{"formula": "Ti3Mn", "sg": "#63", "xc": "r²SCAN", "worst-axis ρ_0λ [×10⁻¹⁶ Ω m²]": 17.6, "degree of transport spin polarisation [%]": 44}